{"formula": "CuAu-ordered Ga2AsSb", "sg": "P-4m2", "case": "+4.5% uniaxial strain along [001], other dimensions held", "xc": "DFT (PBE)", "mean distance to the nearest neighbour [Å]": 2.601, "shortest distance from Sb to its first shell of neighbours [Å]": 2.691, "longest distance from Sb to its first shell of neighbours [Å]": 2.691}
{"formula": "LiTl2Bi3Se6", "sg": "C2/m, monoclinic", "case": "+1.5% biaxial strain in (010), no Poisson relaxation", "xc": "DFT (PBE)", "mean distance to the nearest neighbour [Å]": 2.990, "shortest distance from Tl to its first shell of neighbours [Å]": 3.223, "longest distance from Tl to its first shell of neighbours [Å]": 3.312}
{"formula": "ZrSeTe", "case": "sheet, isotropic in-plane strain of -2%", "xc": "DFT (PBE)", "mean distance to the nearest neighbour [Å]": 2.755, "height between the outermost atoms [Å]": 3.448, "shortest distance from Zr to its first shell of neighbours [Å]": 2.673, "longest distance from Zr to its first shell of neighbours [Å]": 2.918}
{"formula": "Mg5Hg3", "sg": "P63/mcm", "case": "+3% shear strain between [1-100] and [11-20]", "xc": "DFT (PBE)", "mean distance to the nearest neighbour [Å]": 2.855, "shortest distance from Mg to its first shell of neighbours [Å]": 2.812, "longest distance from Mg to its first shell of neighbours [Å]": 3.785}
{"formula": "TaNbAl6", "sg": "C2/m, monoclinic", "case": "+3.6% biaxial strain in (001), no Poisson relaxation", "xc": "DFT (PBEsol)", "mean distance to the nearest neighbour [Å]": 2.758, "shortest distance from Al to its first shell of neighbours [Å]": 2.753, "longest distance from Al to its first shell of neighbours [Å]": 2.966}
{"formula": "Mg2HfGeO6", "sg": "R3, rhombohedral", "case": "+2.25% biaxial strain in (0001), no Poisson relaxation", "xc": "DFT (PBE)", "mean distance to the nearest neighbour [Å]": 2.008, "shortest distance from Hf to its first shell of neighbours [Å]": 2.066, "longest distance from Hf to its first shell of neighbours [Å]": 2.187}
{"formula": "Cd5Ga3", "sg": "Pmmm, orthorhombic", "case": "+3% biaxial strain in (010), no Poisson relaxation", "xc": "DFT (PBEsol)", "mean distance to the nearest neighbour [Å]": 3.053, "shortest distance from Ga to its first shell of neighbours [Å]": 3.037, "longest distance from Ga to its first shell of neighbours [Å]": 3.444}
{"formula": "MnAg", "sg": "Pm-3m", "case": "on the lattice of CdAg", "xc": "DFT (PBEsol)", "mean distance to the nearest neighbour [Å]": 2.864, "mean distance from the Mn site to its 8 nearest neighbours [Å]": 2.864}
{"formula": "TiP", "sg": "P63/mmc, hexagonal", "case": "in the unit cell of TiAs", "xc": "DFT (PBE)", "mean distance to the nearest neighbour [Å]": 2.564, "mean distance from the P site to its 6 nearest neighbours [Å]": 2.596}
{"formula": "TaNb3As2P2", "sg": "Pmm2, orthorhombic", "case": "-3.6% biaxial strain in (001), no Poisson relaxation", "xc": "DFT (r2SCAN)", "mean distance to the nearest neighbour [Å]": 2.505, "shortest distance from P to its first shell of neighbours [Å]": 2.481, "longest distance from P to its first shell of neighbours [Å]": 2.494}
{"formula": "GaAl3O6", "sg": "R3, rhombohedral", "case": "[0001] axis strained by +3%, remaining dimensions unchanged", "xc": "DFT (PBEsol)", "mean distance to the nearest neighbour [Å]": 1.890, "shortest distance from Ga to its first shell of neighbours [Å]": 1.927, "longest distance from Ga to its first shell of neighbours [Å]": 2.114}
{"formula": "HfNbO4", "sg": "P-4m2, tetragonal", "case": "[100] axis strained by +1.5%, remaining dimensions unchanged", "xc": "DFT (PBEsol)", "mean distance to the nearest neighbour [Å]": 2.052, "shortest distance from Hf to its first shell of neighbours [Å]": 2.059, "longest distance from Hf to its first shell of neighbours [Å]": 2.069}
{"formula": "CdHgZn2Te4", "sg": "R3m, rhombohedral", "case": "+2.25% biaxial strain in (0001), no Poisson relaxation", "xc": "DFT (PBEsol)", "mean distance to the nearest neighbour [Å]": 2.723, "shortest distance from Cd to its first shell of neighbours [Å]": 2.813, "longest distance from Cd to its first shell of neighbours [Å]": 2.835}
{"formula": "CuBi", "sg": "P63/mmc, hexagonal", "case": "[1-100] axis strained by +3.6%, remaining dimensions unchanged", "xc": "DFT (PBEsol)", "mean distance to the nearest neighbour [Å]": 2.697, "shortest distance from Cu to its first shell of neighbours [Å]": 2.545, "longest distance from Cu to its first shell of neighbours [Å]": 2.863}
{"formula": "Ni6SbTe2", "sg": "I4mm, tetragonal", "case": "+2% biaxial strain in (110), no Poisson relaxation", "xc": "DFT (LDA)", "mean distance to the nearest neighbour [Å]": 2.526, "shortest distance from Te to its first shell of neighbours [Å]": 2.476, "longest distance from Te to its first shell of neighbours [Å]": 2.696}
{"formula": "4H-SiC", "case": "+2% biaxial strain in (0001), no Poisson relaxation", "xc": "DFT (PBE)", "mean distance to the nearest neighbour [Å]": 1.910, "shortest distance from C to its first shell of neighbours [Å]": 1.907, "longest distance from C to its first shell of neighbours [Å]": 1.927}
{"formula": "PbSi4C7", "sg": "P-6", "case": "+1.5% uniaxial strain along [1-100], other dimensions held", "xc": "PBE+D3(BJ)", "mean distance to the nearest neighbour [Å]": 1.709, "shortest distance from C to its first shell of neighbours [Å]": 1.444, "longest distance from C to its first shell of neighbours [Å]": 1.815}
{"formula": "WMoSe2Te2", "sg": "P3m1, trigonal", "case": "+2.25% biaxial strain in (0001), no Poisson relaxation", "xc": "PBE+D3(BJ)", "mean distance to the nearest neighbour [Å]": 2.617, "shortest distance from Mo to its first shell of neighbours [Å]": 2.558, "longest distance from Mo to its first shell of neighbours [Å]": 2.724}
{"formula": "YSc4InN6", "sg": "Cm, monoclinic", "case": "[010] axis strained by -4.5%, remaining dimensions unchanged", "xc": "DFT (r2SCAN)", "mean distance to the nearest neighbour [Å]": 2.200, "shortest distance from N to its first shell of neighbours [Å]": 2.178, "longest distance from N to its first shell of neighbours [Å]": 2.462}
{"formula": "Al2PdAu", "sg": "Fm-3m", "xc": "DFT (LDA)", "mean distance to the nearest neighbour [Å]": 2.668, "lattice constant a [Å]": 6.161, "mean distance from the Al site to its 8 nearest neighbours [Å]": 2.668}
{"formula": "AuCu2Sn", "sg": "Pmmn, orthorhombic", "case": "sheared by +2.25% between the [001] and [010] axes", "xc": "DFT (r2SCAN)", "mean distance to the nearest neighbour [Å]": 2.692, "shortest distance from Sn to its first shell of neighbours [Å]": 2.749, "longest distance from Sn to its first shell of neighbours [Å]": 2.991}
{"formula": "LiRuN", "sg": "P63mc, hexagonal", "case": "+2.4% biaxial strain in (0001), no Poisson relaxation", "xc": "DFT (PBEsol)", "mean distance to the nearest neighbour [Å]": 2.093, "shortest distance from Li to its first shell of neighbours [Å]": 2.450, "longest distance from Li to its first shell of neighbours [Å]": 2.450}
{"formula": "CdSn5O6", "case": "sheet, in the unit cell of MgSn5O6", "xc": "DFT (PBEsol)", "mean distance to the nearest neighbour [Å]": 2.199, "height between the outermost atoms [Å]": 2.495, "mean distance from the Cd site to its 4 nearest neighbours [Å]": 2.175}
{"formula": "CaSn3O4", "case": "sheet, in the unit cell of PbSn3O4", "xc": "DFT (PBE)", "mean distance to the nearest neighbour [Å]": 2.193, "height between the outermost atoms [Å]": 2.294, "mean distance from the Ca site to its 4 nearest neighbours [Å]": 2.222}
{"formula": "Pt2CuAl6", "sg": "I4/mmm", "case": "+1.5% biaxial strain in the (001) plane, other dimensions held", "xc": "DFT (PBE)", "mean distance to the nearest neighbour [Å]": 2.570, "shortest distance from Cu to its first shell of neighbours [Å]": 2.554, "longest distance from Cu to its first shell of neighbours [Å]": 2.554}
{"formula": "K2SnO3", "sg": "Pnma, orthorhombic", "case": "+4.5% biaxial strain in (100), no Poisson relaxation", "xc": "DFT (PBEsol)", "mean distance to the nearest neighbour [Å]": 2.271, "shortest distance from K to its first shell of neighbours [Å]": 2.773, "longest distance from K to its first shell of neighbours [Å]": 3.165}
{"formula": "NbSiC2", "sg": "P3m1, trigonal", "case": "[0001] axis strained by +2.4%, remaining dimensions unchanged", "xc": "DFT (r2SCAN)", "mean distance to the nearest neighbour [Å]": 1.989, "shortest distance from C to its first shell of neighbours [Å]": 1.918, "longest distance from C to its first shell of neighbours [Å]": 2.226}
{"formula": "HfTi3Si8", "sg": "Amm2, orthorhombic", "case": "sheared by +2.25% between the [100] and [010] axes", "xc": "DFT (r2SCAN)", "mean distance to the nearest neighbour [Å]": 2.481, "shortest distance from Ti to its first shell of neighbours [Å]": 2.555, "longest distance from Ti to its first shell of neighbours [Å]": 2.935}
{"formula": "Pd2TeSe3", "sg": "Pc, monoclinic", "case": "-4.5% biaxial strain in (001), no Poisson relaxation", "xc": "rev-vdW-DF2", "mean distance to the nearest neighbour [Å]": 2.509}
{"formula": "Ni3Hg2Ga", "sg": "P4/mmm, tetragonal", "case": "[110] axis strained by +1.5%, remaining dimensions unchanged", "xc": "DFT (PBE)", "mean distance to the nearest neighbour [Å]": 2.619, "shortest distance from Ga to its first shell of neighbours [Å]": 2.493, "longest distance from Ga to its first shell of neighbours [Å]": 2.519}
{"formula": "GaI3", "case": "sheet", "xc": "DFT (PBE)", "mean distance to the nearest neighbour [Å]": 2.820, "height between the outermost atoms [Å]": 3.268, "lattice constant a [Å]": 7.137, "mean distance from the Ga site to its 6 nearest neighbours [Å]": 2.820}
{"formula": "V4GaS8", "sg": "F-43m", "case": "+2.4% uniaxial strain along [001], other dimensions held", "xc": "DFT (PBE)", "mean distance to the nearest neighbour [Å]": 2.313, "shortest distance from S to its first shell of neighbours [Å]": 2.308, "longest distance from S to its first shell of neighbours [Å]": 2.587}